Computed values

According to optB86b-vdW, a (10-11) thin film of Al (about 11 Å thick) has a workfunction of 4.23 eV. According to GGA-PBEsol, the (100) surface of Ti8In (I4/mmm) (13.3 Å film) has a workfunction of 3.37 eV. According to GGA-PBEsol, NbMo₄ (100) (I4/m, #87) (7.1 Å film) has a workfunction of 4.33 eV. According to HSE12, CaPtSi (010) (Pnma, #62) (6.5 Å film) has a workfunction of 3.36 eV. At the r²SCAN level, CoNi₂Al₄ (0001) (R-3m, #166) (12.9 Å film) shows a workfunction of 4.36 eV. According to PBEsol+SOC, a (001) film of CoNi2Al2 (about 7 Å thick (on the ordered crystal's own axes), with Ag for the outermost Ni) has a workfunction of 4.42 eV. At the GGA-PBEsol level, the (10-10) surface of MgY3N (R-3c) (3.9 Å film) shows a workfunction of 2.88 eV. At the GGA-PBEsol level, the (100) surface of La5SiTe4 (I4/m) (10.0 Å film) shows a workfunction of 2.88 eV. At the BEEF-vdW level, the (100) surface of BaNiSnGe2 (I4mm) (9.1 Å film) shows a workfunction of 3.64 eV. According to r²SCAN+rVV10, Ti₅NiGa₄ (110) (P4/mmm, #123) (7.8 Å film) has a workfunction of 4.15 eV. At the GGA-PBEsol level, Mo₂VO₆ (001) (P4₂/mnm, #136) (4.2 Å film) (remark: doubtful) shows a workfunction of 3.70 eV. According to r²SCAN+SOC, La₂IrPd (110) (P4/mmm, #123) (7.6 Å film) has a workfunction of 2.97 eV. At the HSE level, VCr₃ (001) (Cmcm, #63) (8.1 Å film) shows a workfunction of 4.93 eV. According to GGA-PBEsol, the (100) surface of CoPS (Pca21) (8.0 Å film) has a workfunction of 4.93 eV. According to GGA-PBEsol, the (11-20) surface of BaSc2S3 (P-3m1) (7.6 Å film) has a workfunction of 2.51 eV. At the r²SCAN level, BaAuGe (11-20) (P-6m2, #187) (8.9 Å film) shows a workfunction of 3.09 eV. According to HSE12s, RhBi₄ (110) (P4/nbm, #125) (13.3 Å film) has a workfunction of 4.04 eV. According to HISS, ZrAg₅ (100) (C2/m, #12) (13.1 Å film) has a workfunction of 4.30 eV. According to r²SCAN, LaRhIn (10-10) (P-62m, #189) (6.5 Å film) has a workfunction of 2.77 eV. According to HSE12s, Nb₃WCN₃ (11-20) (P3m1, #156) (4.4 Å film) has a workfunction of 4.01 eV. At the HISS level, TiPt₅ (100) (Cmmm, #65) (3.9 Å film) shows a workfunction of 5.31 eV. According to r²SCAN+rVV10, HfZr₂Ga₂ (100) (P4/mbm, #127) (10.8 Å film) has a workfunction of 3.82 eV. At the GGA-PBEsol level, the (110) surface of Rh4Cu (I4/m) (8.4 Å film) shows a workfunction of 4.90 eV. According to GGA-PBEsol, Y₃PS₂ (11-20) (P-3m1, #164) (7.8 Å film) has a workfunction of 3.11 eV.